Simulation summary

When a substrate-free Hf0.5Zr0.5O2 film 6 cation layers thick, cut parallel to the (001) plane of the antipolar Pbca crystal (indexed on a 10.0 × 5.2 × 5.1 Å cell, Hf and Zr in alternate planes, bare, doped with 2 La for Hf and 1 O vacancy per 53 Å² cell, dopants in the outermost cation layer) is calculated with r2SCAN+rVV10 (remark: this method missed its lab check; the doped film is only metastable with the dopants in the middle), the segregation energy from the film's middle (negative if favorable) is -1.412 eV per La.

When a freestanding (001)-oriented ZrO2 thin film 6 cation layers thick, cut from the ferroelectric orthorhombic Pca2_1 phase (polar axis c, 1×2 cell, with 2 × (OH⁻ added on the positive face and H⁺ added on the negative face), doped with 1 La for Zr and 1 F for O per 53 Å² cell, dopants in the outermost cation layer at the polarization's positive face) is calculated with PBEsol on r2SCAN+rVV10 geometries (remark: the same calculation in r2SCAN+rVV10 missed its lab check; includes a rearrangement of a face with the dopants in the middle), the segregation energy from the film's middle (negative if favorable) is -1.026 eV per La.